DFT results

an As dangling bond (backed by two Ga) near the interface of Al2O3 on As-terminated GaAs(001), 0.7 Å into the GaAs from interface 1, the upper As-terminated (001) face of GaAs against Al2O3
functional: r2SCAN meta-GGA
remark: one site in one model; shallow levels aren't counted
stable charge with the Fermi level at the VBM of GaAs: 1 e
stable charge with the Fermi level at the CBM of GaAs: -1 e

two-atom system of uncharged Mg and Re in free space, ΔE = E_pair − ΣE_atom, lowest electronic state identified
functional: scalar-relativistic r2SCAN
remark: not checked against measurements; lacks spin-orbit coupling, which matters here
interaction energy (2.6 Å apart): -0.291 eV